Simulation summary

compound & space group & functional & result \\
\hline
Ti8ON3 & C2/m & r2SCAN & bare Drude plasma energy 3.25 eV; smallest principal Drude plasma energy ħω_p 2.87 eV; absorptance averaged over the solar spectrum in the opaque limit 48 %; daylight transmittance of a 10 nm film 25 %; average interband dielectric loss factor ε″ over the 800–2500 nm band 24 \\
monoclinic Sr2MgPt2In3 & Cm & r2SCAN & bare Drude plasma energy 3.82 eV; smallest principal Drude plasma energy ħω_p 3.08 eV; ħω of the lowest plasmon 11.43 eV; localised surface plasmon Q factor (−ε1/ε2) for 633 nm light 0.18; absorptance averaged over the solar spectrum in the opaque limit 42 %; daylight transmittance of a 10 nm film 32 % \\
hexagonal Ba5Ga5Sn & P-6m2 & r2SCAN & incompressibility 31 GPa \\
monoclinic Cs3Sc2PuTe6 & C2/m & r²SCAN+rVV10 & formation enthalpy -1.47 eV/atom \\